Co2 I1 Lu2 (space group P-6m2); r²SCAN; volume 22.4 Å³ per atom